Calculated properties

| Compound | Space group | Case | Theory | Remark | Result |
|---|---|---|---|---|---|
| hydrogen interstitial (H_i) in amorphous Sn-Zn oxide with Sn:Zn = 1:1 | - | 2-Zn environment, 5-site mean | hybrid DFT (HSE06) | a learned potential made the glass; not checked against measurements; in r2SCAN it would probably ionise first at some sites | lowest single-hop barrier (charge -1, H moves among the metals) 0.73 eV |
| bilayer of ZrSSe (S-Zr-Se from the bottom) on ZrSSe (Se-Zr-S from the bottom) in AcB CbA stacking | - | site letters run upward through the stack, cations lowercase and anions uppercase | rev-vdW-DF2 | not checked against measurements | valence band maximum relative to the vacuum above -5.991 eV; conduction band minimum relative to the vacuum above -5.539 eV |
| Sr+Nb co-substituted HfO₂ with the tetragonal P42/nmc structure (cation-site fractions: 3.12% Sr, 6.25% Nb) | - | zero pressure, one Hf₂₉Nb₂SrO₆₄ SQS | hybrid DFT (HSE06) | not checked against measurements; the tetragonal cell is distorted, and is tetragonal only on average | computed band gap (counting any defect levels) 4.96 eV |
| SiH2(NEt2)2 adsorbed on bare rutile SnO2(110) | - | molecular adsorption, coverage 0.58 nm⁻² | ωB97M-V//r2SCAN+rVV10 | not checked against measurements; depends on the slab's thickness; at best metastable, as a reacted form is lower in r2SCAN+rVV10 | adsorption energy (negative if bound) -1.95 eV |
| Aurivillius-phase SBT | Cmc2₁ | Y substituting for Bi | r2SCAN with HSE06 band edges | the carriers may be the host's own; a charge may not be stable | highest stable charge 4 e |
| H adsorbed as a single atom on RhAl(110) with Al/Rh termination and 4.9 AlCl units per nm² preadsorbed | - | A = 1.01 nm² | rev-vdW-DF2 | this method missed its lab check on clean surfaces | formation energy (against H2(g)) -0.32 eV; change in adsorption energy from the clean surface (positive if weaker) 0.17 eV |
| α-cristobalite SiO₂(101) slab bearing 4.9 single silanols (≡Si-OH) per square nanometer of surface | - | band of the bend of NH bonded to C and Hf (the lower in wavenumber of 2 such; one mode per cell) at the reacting site after the step O-HfCl3* + MeNH2 → O-HfCl2(NHMe)* + HCl (earlier: HfCl4 binds at O-H and loses Cl as HCl), simulation cell of 1.6 nm² | r2SCAN+rVV10 | not checked against measurements; the product may have lower forms; less sure, as it couples to atoms that were held | infrared intensity (per cell, field normal to the surface) 26 km/mol |
| Co at the coincidence interface of Ir(111) with N-terminated wurtzite AlN(000-1) | - | one solute atom per 0.77 nm², matched at 4:3 surface cells, rotated by 30°, AlN strained by 1% and 1% | DFT (r2SCAN) | this method missed its lab check; an idealized interface, with no sites tried inside the AlN; the fracture surfaces are metastable | Rice-Wang change in the work of separation per solute atom (negative if embrittling) (solute on the Ir fracture surface) -1.54 eV; change in the work of separation per area (solute on the Ir fracture surface) -0.32 J/m² |
| zinc-blende ZnS | - | migration of the In_Zn–V_Zn pair, path: the lowest for long-range travel, charge -1 | DFT (PBEsol) | a rival form or path lies close; not checked against measurements | lowest principal value of the saddle's elastic dipole less the ground state's orientation average (positive if it expands the crystal) -2.7 eV; middle principal value of the saddle's elastic dipole less the ground state's orientation average (positive if it expands the crystal) 1.3 eV; highest principal value of the saddle's elastic dipole less the ground state's orientation average (positive if it expands the crystal) 3.7 eV |
| hafnium zirconate | Pc | complex of N substituting for O and N substituting for O, polar orthorhombic phase, Hf and Zr in alternate (001) planes, charge +1, spin 1/2, on the O site with 1 Hf and 2 Zr at a mean 2.11 Å and the O site with 1 Hf and 2 Zr at a mean 2.11 Å, about C1 symmetry, nucleus: Hf with 6 O at 2.04 to 2.25 Å and 1 N at 2.34 Å, 3.18 Å from the atom with the most spin | hybrid DFT (HSE06) | - | net spin on the atom (in its Voronoi cell) 0.036 electrons; net s spin on the atom (in its PAW sphere) 0.002 electrons; net p spin on the atom (in its PAW sphere) 0.003 electrons; net d spin on the atom (in its PAW sphere) 0.027 electrons |
| gaseous Co(CO)(NO)(PMe3)⁺ | - | doublet, cation of: carbonyl(nitrosyl)(trimethylphosphine)cobalt | ωB97X-D3(BJ) | - | Hirshfeld charge on the Co atom 0.22 e; Hirshfeld charge on the carbonyl ligand 0.17 e; Hirshfeld charge on the nitrosyl ligand 0.14 e; Hirshfeld charge on the trimethylphosphine ligand 0.47 e; Hirshfeld spin population on the Co atom 1.78; Hirshfeld spin population on the carbonyl ligand 0.01 |
| surface reaction NiCl₂(ads) → NiCl(ads) + Cl(ads) on Al/Ni-terminated NiAl(110) initially covered with CH₃CH(CH₂)CH₃ at 3.2 per nm² | - | A = 0.94 nm² | optB88-vdW//rev-vdW-DF2 | the same calculation in rev-vdW-DF2 missed its lab check on clean surfaces' barriers | reverse activation barrier from the separately adsorbed products 0.69 eV; energy of the transition state less that on the clean surface, both relative to the gas 0.15 eV |
| monoclinic hafnium dioxide | P2₁/c | Mn substituting for Hf, q = -2, spin state 2S = 5 | hybrid DFT (HSE06) | - | distance from Mn to O (the nearest O) 2.08 Å; stretching force constant between Mn and O (the nearest O) 3.9 eV/Å²; distance from Mn to O (the 2nd nearest O) 2.10 Å; stretching force constant between Mn and O (the 2nd nearest O) 3.1 eV/Å²; distance from Mn to O (the 3rd nearest O) 2.20 Å; stretching force constant between Mn and O (the 3rd nearest O) 1.2 eV/Å² |
| reaction Al(CH2CHCH2)(N(CH3)2)2* → Al(CH2CHCH2)(N(CH3)2)* + N(CH3)2* on Al-terminated Ni2Al3(10-11) | - | - | harmonic transition-state theory on rev-vdW-DF2 | this method missed its lab check on barriers | log10 of the forward rate constant in s⁻¹ (200 °C) 6.3; log10 of the forward rate constant in s⁻¹ (300 °C) 7.5; log10 of the forward rate constant in s⁻¹ (400 °C) 8.3; log10 of the backward rate constant in s⁻¹ (300 °C, per site at unit coverages) 1.3; log10 of the reaction probability per collision from the gas (300 °C) 0.0 |
| O loss from IrO(acac)* to give Ir(acac)* and O* on Ir(100) | - | acac: acetylacetonate | harmonic transition-state theory on optB88-vdW//rev-vdW-DF2 | the same calculation in rev-vdW-DF2 missed its lab check on barriers | log10 of the forward rate constant in s⁻¹ (200 °C) 6.1; log10 of the forward rate constant in s⁻¹ (300 °C) 7.4; log10 of the forward rate constant in s⁻¹ (400 °C) 8.3; log10 of the backward rate constant in s⁻¹ (300 °C, per site at unit coverages) 4.7 |
| clean β-Ga₂O₃(010) slab | - | reacted ZnEt2 (split into C2H5Zn (on Ga and O) and C2H5 (on Ga)), coverage 0.73 × 10¹⁴ cm⁻² | r2SCAN on r2SCAN+rVV10 geometries | the surface is metastable, as it has a lower form; other products may be lower | shift of the vacuum level by the adsorbate (relative to the adsorbate-free surface) -0.86 eV |
| product complex for the gas-phase ligand-exchange reaction NbF₅ + In(CH₃)₃ → Nb(CH₃)F₄ + In(CH₃)₂F | - | multiplicity = 1 | ωB97X-D3(BJ) | - | entropy at 298 K and 1 bar relative to the separated reactants -175.0 J/(mol K); F-In distance (additional bond between the two reactants) 2.21 Å; F-In Mayer bond order (additional bond between the two reactants) 0.25; total Hirshfeld charge on the first reactant's atoms -0.29 e |
| amorphous Ga-Zn oxide (Ga:Zn = 1:5) | - | Zn atom (bonded to 4 O; 2.52 Å from the defect) at an O vacancy holding two H (charge +2; as one H on metal and a hydroxyl; the missing O was bonded to 1 Ga and 3 Zn; nearest metals Ga at 1.8 Å, Zn at 1.9 Å, Zn at 2.5 Å, Ga at 3.2 Å and Zn at 3.2 Å) | HSE06 on r2SCAN geometries | such values missed their lab check; a learned potential made the glass | quadrupole coupling C_Q of ⁶⁷Zn 28.3 MHz |
| clean (100) surface of MgO | - | ligand transfer O* + SiF4 → O-SiF3* + F*, which hands F to a top Mg atom (originally bonded to 5 O), cell area 1.41 nm² | rev-vdW-DF2//r2SCAN+rVV10 | not checked against measurements; a halogen has also taken the site of a surface O | reaction energy (from the separated reactants to the product, at the best site found) -1.27 eV |
| the aqueous cleavage of the In-P bond of In(OH)2(H2O)-PH2 (a cluster model of InP) by OH⁻ | - | 1 further explicit water, etchant at 1 mol/L, a second alternative to the lowest path found, hydrolysis | DLPNO-CCSD(T)/CBS//B3LYP-D4 plus ωB97M-V/SMD solvation | this method missed its lab check; the metal has fewer neighbors than in many solids, so may react far more easily than its film; the metal may hold too few waters; with so few waters the barrier may be far off; ωB97M-V's barriers on metals are below measured ones | Gibbs energy barrier at 25 °C (largest rise from the reactants or any minimum reached first) 126.9 kJ/mol |
| amorphous In-Ga oxide (In:Ga = 1:2) | - | Ga atom (bonded to 4 O; to 5 O without the defect; 2.44 Å from the defect) at an O vacancy holding one H (charge -1; as H on metal; the missing O was bonded to 1 In and 2 Ga; nearest metals Ga at 1.8 Å, In at 2.1 Å, Ga at 2.4 Å, In at 3.0 Å and Ga at 3.6 Å) | LAK on r2SCAN geometries | such values missed their lab check; a learned potential made the glass; it may ionize in a larger cell; metals trap two of the electrons, and in HSE06 such forms are almost never as stable as charge +1 | quadrupole coupling C_Q of ⁷¹Ga 21.1 MHz |
| Ti–O bond scission in Ti(OH)₂F-OTi(OH)₃, a molecular model of TiO₂, via acidic hydrolysis with H₃O⁺ in water | - | 3 additional explicit water molecules, 1 M etchant, hydrolysis | PBE0-D3(BJ)/SMD//B3LYP-D4 | this method missed its lab check; the change with temperature is unreliable; the metal has fewer neighbors than in many solids, so may react far more easily than its film; the metal may hold too few waters; ωB97M-V's barriers on metals are below measured ones; forms with a further bridge, which can be much lower, were left out | log10 of the Eyring rate per bond in s⁻¹ (80 °C, 1 mol/L of etchant) 5.2; log10 of the Eyring rate per bond in s⁻¹ (160 °C, 1 mol/L of etchant) 4.7 |
| HCOOH* → COOH* + H* on Ru(0001) precovered with 5.9 CO/nm² | - | A = 1.02 nm² | rev-vdW-DF2 | not checked against measurements | reaction energy (each species adsorbed separately) -0.64 eV |
| Ru₂Al₃ | I4/mmm | Br interstitial, ground-state site, Br next to 2 Al and 4 Ru, Al displaced from lattice positions, reference Br₂(g) | PBEsol on rescaled r2SCAN geometries | not checked against measurements; the small cell strains the interstitial, raising its energy | solution energy (without zero-point energy) 5.69 eV; solution energy (with zero-point energy from r2SCAN) 5.73 eV |